{"compound": "the reaction CHC(O)CCHCO* → CHC(O)CCHC* + O* on Ir(100)", "method": "harmonic transition-state theory on r²SCAN+rVV10//rev-vdW-DF2", "remark": "the same calculation in rev-vdW-DF2 missed its lab check on barriers", "log10 of the forward rate constant in s⁻¹ (200 °C)": 1.0, "log10 of the forward rate constant in s⁻¹ (300 °C)": 3.0, "log10 of the forward rate constant in s⁻¹ (400 °C)": 4.3, "log10 of the backward rate constant in s⁻¹ (300 °C, per site at unit coverages)": 3.3}